| Formula | System | Method | Remark | Result |
|---|---|---|---|---|
| initially bare Nb(110), after adsorbing 6.5 O per nm² | reaction H2O(g) → O(surface) + H2(g), 0.92 nm² cell | r²SCAN+rVV10 | this method missed its lab check | mean reaction energy (from zero up to this coverage) -2.70 eV |
| I adsorbed on clean Si(111)-2×2 (adatom and rest-atom structure), 5.2 atoms/nm² | reaction 1/2 I2(g) → I(surface), periodic surface cell, 1.53 nm² in area | HSE06//r²SCAN+rVV10 | r2SCAN+rVV10 missed its lab check on metals; a rebuilt layer, which a real surface needn't reach | mean reaction energy (from zero up to this coverage) -1.76 eV; mean reaction energy (from 3.9 per nm² up to this coverage) -1.34 eV |
| H-terminated Ge(100)-(2×1) (one H on each dimer atom) after adsorption of 0.8 O per nm² | reaction O(g) → O(surface), periodic surface cell, 1.28 nm² in area | RPBE//r²SCAN+rVV10 | r2SCAN+rVV10 missed its lab check on metals | mean reaction energy (from zero up to this coverage) -5.11 eV |